{"compound": "YPtZn11", "space_group": "C2/m, monoclinic", "method": "r²SCAN", "remark": "metallic, and in good metals electrons carry most of the heat", "Pugh's ratio B/G": 2.22, "P-wave velocity VP [km/s]": 4.46, "transverse speed of sound [km/s]": 2.37, "mean sound speed [km/s]": 2.64, "Debye characteristic temperature [K]": 317, "minimum lattice thermal conductivity [W/m-K]": 0.83}
{"compound": "Cr2ZrSe4", "space_group": "C2/m, monoclinic", "method": "r²SCAN", "remark": "metallic, and in good metals electrons carry most of the heat", "Pugh's ratio B/G": 1.88, "P-wave velocity VP [km/s]": 4.58, "transverse speed of sound [km/s]": 2.56, "mean sound speed [km/s]": 2.85, "Debye characteristic temperature [K]": 305, "minimum lattice thermal conductivity [W/m-K]": 0.70}
{"compound": "Ca3PdSn5", "space_group": "P-62m, hexagonal", "method": "r²SCAN", "remark": "metallic, and in good metals electrons carry most of the heat", "Pugh's ratio B/G": 3.18, "P-wave velocity VP [km/s]": 3.60, "transverse speed of sound [km/s]": 1.69, "mean sound speed [km/s]": 1.91, "Debye characteristic temperature [K]": 191, "minimum lattice thermal conductivity [W/m-K]": 0.44}
{"compound": "AlTaO4", "space_group": "Cmmm, orthorhombic", "method": "r²SCAN", "Pugh's ratio B/G": 1.78, "P-wave velocity VP [km/s]": 7.55, "transverse speed of sound [km/s]": 4.28, "mean sound speed [km/s]": 4.76, "Debye characteristic temperature [K]": 651, "minimum lattice thermal conductivity [W/m-K]": 1.9}